Computed values

hydroxylated monoclinic HfO$_2$($\bar{1}$11) surface (2.3 terminal OH/nm², 2.3 bridging OH/nm²), surface Hf atom (bonded to 6 O, and to O of the adsorbate; 1.6 Å below the adsorbate-free surface's top heavy atom) beside the adsorbed product of the step O-H* + Hf(MeCp)2Me(OMe) → O-Hf(MeCp)Me(OMe)* + MeCpH, adsorption density 0.76 nm⁻² / r2SCAN ΔSCF on r2SCAN+rVV10 geometries (remark: its lab check passed, but had no case like this; its calibration, in a metal, may not carry over; the product may have lower forms; less sure for a transition metal in a compound) / core-level Hf 4f7/2 binding energy (from the vacuum level of the adsorbate-free surface, calibrated to one measured line) 21.48 eV
O vacancy near the interface of monoclinic HfO$_2$ with its (001) face on amorphous SiO$_2$, 6.0 Å into the amorphous SiO2 from interface 1, total charge 0, reaction: Si-Si + H2 → Si-H + H-Si / HISS (remark: one path at one site in one model; an end point may not be fully relaxed; the path dips below its start; the reactants have a lower arrangement; not checked against measurements) / energy of the initial state relative to the neutral site alone and H2 in the gas 0.11 eV